Calculated properties

With rMS-RPBEl, we obtain for tetragonal Cs₂GeF₂Br₄ (I4/mmm) (remark: doubtful: it includes the strain energy of another functional's geometry) an energy of formation of -1.60 eV/atom.
Calculations on monoclinic AgCu₄Zn₈ (C2/m) with r2SCAN meta-GGA yield a density of states within about 0.4 eV of the Fermi level of 0.198 states/eV per atom.
Calculations on a neutral Ir vacancy (next to 10 Ir and 2 Ta) in TaIr7 (Fm-3m) (32-atom cell) with r²SCAN+SOC yield a density of states within about 0.4 eV of the Fermi level of 0.766 states/eV per atom.
With DFT-LDA, we obtain for monoclinic In₆PSb₅(100) surface (C2) (20.4 Å film) an ionization energy of 4.63 eV.
Calculations on neutral tungsten on the vanadium site (site 2 of 6) in orthorhombic V₁₄WMo (Cmmm) (32-atom cell, from the pure elements) with GGA-PBEsol yield a defect formation energy of -0.09 eV.
With HSE06@PBE, we obtain for the (10-10) surface of wurtzite BP (P63mc) (13.8 Å film) a computed band gap of 1.25 eV. In the lab, bulk BP (F-43m) shows a band gap of 2.0 eV (298 K).
With PET-OMat-S (machine-learned potential), we obtain for trigonal Yb₂GdIn₃ (P3̄m1) a volume of 26.3 Å³/atom.
Calculations on neutral aluminum on the scandium site (site 3 of 4) in tetragonal Sc₉ZrAl₂ (P4/mmm) (24-atom cell) with HSE06 hybrid DFT yield a density of states within about 0.4 eV of the Fermi level of 0.893 states/eV per atom.
With r2SCAN meta-GGA, we obtain for iron-site germanium in cubic Sr₂FeNbO₆ (Fm3̄m) (1 in 4) a lattice constant a of 7.931 Å, a mean distance from the doped site to its 6 nearest neighbours of 1.919 Å and a change in volume per atom of -0.885 %.
Calculations on monoclinic Y₆C₂NTe₃(010) surface (C2/m) (5.6 Å film) with SOGGA yield a density of states within about 0.2 eV of the Fermi level of 0.582 states/eV per atom.
Calculations on monoclinic Cs₂CaZn₂Se₄ (C2/m) with GGA-PBEsol yield a hole mass (harmonic mean over directions) of 0.575 m_e, a shear modulus (Hill average) of 17.18 GPa, a Young's modulus (Hill average) of 42.73 GPa, a highest zone-centre vibration of the computed cell of 238.7 cm⁻¹, a Poisson's ratio (Hill average) of 0.243 and a longitudinal speed of sound in a polycrystal of 3.233 km/s.
With PET-OMat-S (machine-learned potential), we obtain for tetragonal CsRb₃Mg₄P₄ (I4mm) a transverse speed of sound in a polycrystal of 2.314 km/s and an elastic Debye temperature of 249.8 K.
Calculations on zinc-site gallium (next to 3 Pd) in hexagonal Ba₄PdCuZn₂ (P6̄m2) (1 in 8) with MACE-MPA-0 (machine-learned potential) yield a substitution energy of -0.38 eV.
With r2SCAN meta-GGA, we obtain for a neutral vacant barium site (next to 7 Ba and 1 Sr) in triclinic Ba₈Sr₂Ca (P1̄) (33-atom cell) a density of states within about 0.4 eV of the Fermi level of 1.513 states/eV per atom.
Calculations on the (110) surface of Pt2ZnSi2 (C2/m) (8.2 Å film) with HSE06 hybrid DFT yield a density of states within about 0.2 eV of the Fermi level of 0.185 states/eV per atom.
Calculations on yttrium-site silver (8-fold site) in Mn5Si3-type Y₅Si₃ (1 in 30) with BEEF-vdW (remark: doubtful: it includes the strain energy of another functional's geometry) yield a substitution energy of 1.44 eV.